methylated amorphous SiO₂ as a model for SiOCH, with 2.8 Si–CH₃ nm⁻² and 1.4 OH nm⁻², RuO4 adsorbed, 1.45 nm² cell by HSE06-D3(BJ)//r2SCAN+rVV10 (remark: not checked against measurements; a lower, reacted state exists; one patch of a glass that a learned potential made; the slab may have a lower form) → molecular adsorption energy (negative if bound) -0.70 eV